First-principles data

compound; space group; system; functional; remark; result
nickel incorporated on the silicon sublattice at the [1-10]-axis (112) symmetric tilt grain boundary of C11b-phase MoSi2; -; areal solute density 1.22 atoms/nm²; r2SCAN + Landauer transport; "this method missed its lab check on pure metals' clean boundaries; may not be converged; sensitive to the cell, as the crystal has few channels"; "Δγ_GB (specific resistance change from the clean GB) 32.1 fΩ m²; area-normalized resistance 47.0 fΩ m²; electron reflection coefficient R (mean) 85.9 %; conductance per area from the Landauer formula 0.01828 ×10¹⁵ S/m²"
a-InGaZnO (In:Ga:Zn = 4:2:3); -; "In atom (neighbours O at 2.02, 2.14, 2.16, 2.20 and 2.24 Å; nearest metal Zn at 2.99 Å; 2.41 Å from the defect) at an O vacancy (charge +1; the missing O was bonded to 4 In; nearest metals In at 2.2 Å, In at 2.3 Å, In at 2.4 Å, In at 2.5 Å and In at 3.2 Å)"; r2SCAN; "a learned potential made the glass; it may ionize in a larger cell; this form is never the stable one in HSE06"; "atomic s spin population ρ_s in the PAW sphere 0.018 electrons; α minus β p-electron population in the atom's PAW sphere 0.011 electrons; d-projected spin population within the atomic PAW sphere 0.003 electrons"
FNO2 → FNO + O (gas phase); -; -; r2SCAN-D4//ωB97X-D3(BJ); not checked against measurements; BDE at 0 K 3.26 eV
gas-phase ion-pair formation e⁻ + TeMe(CF3) → Te(CF3)⁻ + CH3⁺ + e⁻; -; -; B2GP-PLYP-D3(BJ)//ωB97X-D3(BJ); not checked against measurements; minimum energy thermochemically required for the reaction at 0 K 9.48 eV
CaGa4; I4/mmm; r2SCAN-relaxed structure; PBEsol + Boltzmann transport with a constant mean free path; not checked against measurements; "transverse orbital magnetoresistance ratio averaged over three axes for field times mean free path of 100 T nm 4.7 %; transverse orbital magnetoresistance ratio averaged over three axes for field times mean free path of 1000 T nm 81 %; orbital Δρ_∥/ρ_0 averaged over three axes at Bℓ = 100 T·nm 2.4 %; orbital Δρ_∥/ρ_0 averaged over three axes at Bℓ = 1000 T·nm 29 %"
gas-phase EI fragmentation pathway SbFCl + e⁻ → SbCl + F⁺ + 2e⁻; -; -; ωB97M-V//ωB97X-D3(BJ); not checked against measurements; minimum energy thermochemically required for the reaction at 0 K 21.78 eV
amorphous oxide of In and Zn in the atomic ratio 1:5; -; "Zn atom (bonded to 4 O; 3.73 Å from the defect) at an O vacancy holding one H (charge -1; as H on metal; the missing O was bonded to 4 Zn; nearest metals Zn at 1.8 Å, Zn at 1.9 Å, Zn at 2.1 Å, Zn at 2.7 Å and Zn at 3.1 Å)"; r2SCAN; "such values missed their lab check; a learned potential made the glass; it may ionize in a larger cell; metals trap two of the electrons, and in HSE06 such forms are almost never as stable as charge +1"; "⁶⁷Zn C_Q 12.5 MHz; η (EFG) 0.62"
CoSi2; Fm-3m; manganese at the silicon position (Mn_{Si}); RPBE + defect scattering theory; "not checked against measurements; it's magnetic in only some functionals"; dρ_0/dc (c → 0) 18.7 μΩ cm per at.%